DFT-HSE06 run on (11-20) Bi2O6Sr surface (P-31m), 5.6 Å slab finished: EA = 5.80 eV
DFT-PBEsol run on (110) Al2CoCu surface (P4/mmm), 8.0 Å slab finished: average nearest-neighbor distance = 2.430 Å, extent of the slab's atomic coordinates along the surface normal = 6.228 Å, minimum distance between any two atoms = 2.347 Å
revPBE run on TaNbN2 (Pmm2), neutral N vacancy (next to 2 Nb and 4 Ta), 32-atom cell, from the pure elements (remark: doubtful: it includes the strain energy of another functional's geometry) finished: ΔEf = 4.64 eV
DFT (LDA) run on AlAs3Ga4P2 (R3m) finished: elastic tensor component C13 = 39.31 GPa, elastic tensor component C33 = 162.4 GPa, elastic tensor component C44 = 42.32 GPa, Poisson's ratio (Voigt–Reuss–Hill average) = 0.252, Vickers hardness predicted by an empirical model = 7.266 GPa, vL (polycrystal) = 5.586 km s⁻¹